Task: estimate the r²SCAN+rVV10, against HSE06's band edges result for the point defect N_O in NdLi3OTeSe in P4/nmm (remark: 4f levels left out).
Answer: dopant acceptor ionisation energy from the valence-band edge 0.24 eV and min(E_T − E_V, E_C − E_T) for the deepest defect level 0.24 eV

Task: estimate the r²SCAN, against HSE06's band edges result for the point defect C_N in gallium mononitride in Pbca.
Answer: dopant acceptor ionisation energy from the valence-band edge 1.01 eV and min(E_T − E_V, E_C − E_T) for the deepest defect level 1.01 eV

Q: What does r²SCAN+rVV10, against HSE06's band edges give for the point defect Li_Be in BeCdSiS4 in I-4?
A: The dopant acceptor ionisation energy from the valence-band edge is 0.77 eV and the min(E_T − E_V, E_C − E_T) for the deepest defect level is 0.77 eV.

Q: What does a hydrogen-like model (on r²SCAN+rVV10's band mass) give for the point defect Be_Al in copper aluminium disulphide in Pna2_1 (remark: a hydrogen-like estimate)?
A: The dopant acceptor ionisation energy from the valence-band edge is 0.23 eV and the min(E_T − E_V, E_C − E_T) for the deepest defect level is 0.23 eV.

Task: estimate the r²SCAN, against HSE06's band edges result for the point defect Se_Br in Cd2MgLi3Te3Br3 in Pmn2_1.
Answer: dopant acceptor ionisation energy from the valence-band edge 0.22 eV and min(E_T − E_V, E_C − E_T) for the deepest defect level 0.22 eV

Task: estimate the r²SCAN, against HSE06's band edges result for the point defect Zn_Ga in orthorhombic perovskite lanthanum gallium oxide.
Answer: dopant acceptor ionisation energy from the valence-band edge 1.18 eV and min(E_T − E_V, E_C − E_T) for the deepest defect level 1.18 eV

Q: What does r²SCAN, against HSE06's band edges give for the point defect Be_B in SnB2O4 in Pbcn?
A: The dopant acceptor ionisation energy from the valence-band edge is 0.52 eV and the min(E_T − E_V, E_C − E_T) for the deepest defect level is 0.52 eV.

Q: What does a hydrogen-like model (on r²SCAN's band mass) give for the point defect As_Se in La4O4TeSe in P-3m1 (remark: a hydrogen-like estimate)?
A: The dopant acceptor ionisation energy from the valence-band edge is 0.04 eV and the min(E_T − E_V, E_C − E_T) for the deepest defect level is 0.04 eV.